Q: What does hybrid DFT (HSE06) give for an O vacancy with added H and F near the interface of amorphous HfO2 on amorphous In3GaZn2O8 (0.5 Å into the amorphous In3GaZn2O8 from interface 1) (remark: one site in one model; shallow levels aren't counted)?
A: The most stable charge state over the full EF range of the a-In3GaZn2O8 bandgap is 2 e.

Task: estimate the HISS result for an O vacancy near the interface of amorphous Al2O3 on amorphous In3GaZn2O8 (0.6 Å into the amorphous In3GaZn2O8 from interface 2) (remark: one site in one model; shallow levels aren't counted; a lower structure may be missing).
Answer: most stable charge state over the full EF range of the a-In3GaZn2O8 bandgap 2 e